Calculated properties

| Compound | Space group | Case | Method | Remark | Result |
|---|---|---|---|---|---|
| LuSb2O4Cl | P4/mmm | - | MACE-MPA-0 (machine-learned potential) | - | shear modulus (Hill average) 46.36 GPa; Young's modulus (Hill average) 117.6 GPa; elastic constant C11 187.6 GPa; elastic constant C12 101.2 GPa; elastic constant C13 34.78 GPa; elastic constant C33 105.1 GPa |
| Mn4Sr2Si3Ge | Amm2, #38 | - | DFT (PBEsol) | - | lattice constant a 5.642 Å; lattice constant b 5.639 Å; lattice constant c 10.84 Å; density 5.317 g/cm³; mean distance to the nearest neighbour 2.508 Å |
| Ni2W | Cmcm, #63 | - | BLYP | - | density of states within about 0.2 eV of the Fermi level 0.735 states/eV per atom |
| Ni3CoLa4O10 | P-1, #2 | - | r2SCAN meta-GGA | - | formation energy -2.53 eV per atom |
| NiPt3S8 | R-3m, #166 | biaxially strained by +2.4% in the (10-10) plane | HSE06+D3 | - | computed band gap 0.89 eV |
| Bi2Pb7 | P-31m, #162 | (0001) in-plane biaxial strain of -2.4%, no out-of-plane cell relaxation | HSE06 hybrid DFT | doubtful: the k-mesh, or the interpolation on it, may be too coarse | density of states within about 0.2 eV of the Fermi level 0.562 states/eV per atom; energy relative to the unstrained cell 13.05 meV/atom; mean in-plane stress, positive in tension -2.792 GPa |
| LaCN2Cl | P21/m, #11 | biaxially strained by -3.6% in the (001) plane | DFT (PBEsol) | - | electron effective mass 1.17 electron masses |
| B2PN | I-42d | - | PBEsol+D3(BJ) | - | volume 8.4 Å³ per atom |